1. Hf3SiO8 (P-43m): r2SCAN meta-GGA (remark: signs depend on the cell's orientation) linear electro-optic coefficient r41 1.77 pm/V
2. Ba₃CrTa₂O₉ (C2/m): r2SCAN+U and HSE06 position of the strongest infrared absorption band 219 cm⁻¹, maximum IR mode intensity 2752 km/mol, combined IR intensity of all vibrational modes 16972 km/mol, maximum polar-mode LO frequency ωLO 817 cm⁻¹